Calculated properties

crystal; space group; system; theory; result
Ba2MnFeO6; P4/mmm; +2% biaxial strain in the (001) plane; DFT (PBEsol); strain perpendicular to the (001) plane -1.478 %
hafnium titanium nitride (HfTiN); Cmmm, #65; ε_biax = -3% in the (100) plane; DFT (PBEsol); "cell length a 7.074 Å; length of lattice vector b 7.282 Å; cell parameter along the c axis 3.033 Å; crystal density 10.22 g cm⁻³; average distance from each atom to its closest neighbor 2.100 Å; min. N–1NN distance 2.076 Å"
NbMnCo3Cu3 intermetallic; P-4m2, #115; -; SevenNet-l3i5 (machine-learned potential); "polycrystalline shear modulus in the Voigt-Reuss-Hill approximation 38.24 GPa; modulus of elasticity (Hill average) 104.0 GPa; elastic stiffness coefficient c11 174.9 GPa; elastic stiffness coefficient c12 148.4 GPa; elastic stiffness coefficient c13 92.77 GPa; elastic stiffness coefficient c33 135.0 GPa"
gallium aluminum nitride (GaAlN2); R3m, #160; +1.5% [11-20] uniaxial strain; DFT (PBEsol); static εr 9.4